K3B6O10Br (R3m, no. 160)
functional: r²SCAN shifted to the HSE06 gap
real part of the refractive index at 589 nm with the electric field perpendicular to c: 1.62
n (E ∥ c, λ = 589 nm): 1.58

platinic sulfate (Pt(SO4)2) (C2/m, no. 12)
functional: r²SCAN+rVV10 shifted to the HSE06 gap
RI at 589 nm (along b): 1.70
n (λ = 589 nm, E at 47° to a): 2.11
refractive index at 589 nm at 36° to the c axis: 2.15

YEuSi4N7 (P63mc, no. 186)
functional: r²SCAN shifted to the HSE06 gap
real part of the refractive index at 589 nm with the electric field perpendicular to c: 2.16
n (E ∥ c, λ = 589 nm): 2.18

UHSe2 (R3m, no. 160)
functional: r²SCAN+rVV10 shifted to the HSE06 gap
real part of the refractive index at 589 nm with the electric field perpendicular to c: 3.21
n (E ∥ c, λ = 589 nm): 3.13

Tl2AtBr (R-3m)
functional: r²SCAN shifted to the HSE06 gap + spin-orbit coupling
real part of the refractive index at 589 nm with the electric field perpendicular to c: 3.15
n (E ∥ c, λ = 589 nm): 3.04

scheelite-type OsKO4
functional: r²SCAN shifted to the HSE06 gap
real part of the refractive index at 589 nm with the electric field perpendicular to c: 1.90
n (E ∥ c, λ = 589 nm): 2.04

SrNpTiO6 (P-31c)
functional: r²SCAN shifted to the HSE06 gap
real part of the refractive index at 589 nm with the electric field perpendicular to c: 2.18
n (E ∥ c, λ = 589 nm): 1.93

SnCuLaS3 (Pnma, no. 62)
functional: r²SCAN shifted to the HSE06 gap
n (E ∥ a, λ = 589 nm): 3.40
RI at 589 nm (along b): 3.71
n (E ∥ c, λ = 589 nm): 3.39

C6H8MnN10O2 (Aea2, no. 41)
functional: r²SCAN+rVV10 shifted to the HSE06 gap
n (E ∥ a, λ = 589 nm): 1.75
RI at 589 nm (along b): 1.81
n (E ∥ c, λ = 589 nm): 1.66

lead monotelluride (PbTe) (P63/mmc, no. 194)
functional: r²SCAN+rVV10 shifted to the HSE06 gap
real part of the refractive index at 589 nm with the electric field perpendicular to c: 5.95
n (E ∥ c, λ = 589 nm): 6.44
observed: PbTe (rock salt, Fm-3m): refractive index = 5.7 (300 K)

UTlO3Cl (P21/m, no. 11)
functional: r²SCAN+rVV10 shifted to the HSE06 gap
refractive index at 589 nm at 34° to the c axis: 2.04
n (λ = 589 nm, E at 20° to a): 2.11
RI at 589 nm (along b): 2.15

Os2NaRb3O8 (P-3m1, no. 164)
functional: r²SCAN shifted to the HSE06 gap
real part of the refractive index at 589 nm with the electric field perpendicular to c: 1.92
n (E ∥ c, λ = 589 nm): 1.97

Fe2Sr3O5Cl2 (I4/mmm, no. 139)
functional: r²SCAN+U shifted to the HSE06 gap
real part of the refractive index at 589 nm with the electric field perpendicular to c: 2.06
n (E ∥ c, λ = 589 nm): 2.00

C32H28CaO14PbS4 (C2/m, no. 12)
functional: r²SCAN+rVV10 shifted to the HSE06 gap
n (λ = 589 nm, E at 51° to a): 1.77
RI at 589 nm (along b): 1.81
refractive index at 589 nm at 12° to the c axis: 1.90

PbBi2Nb2O9 (Cmc21)
functional: r²SCAN shifted to the HSE06 gap
n (E ∥ a, λ = 589 nm): 2.42
RI at 589 nm (along b): 2.45
n (E ∥ c, λ = 589 nm): 2.41

NpCs4S4 (I-42m, no. 121)
functional: r²SCAN+rVV10 shifted to the HSE06 gap
real part of the refractive index at 589 nm with the electric field perpendicular to c: 1.96
n (E ∥ c, λ = 589 nm): 1.99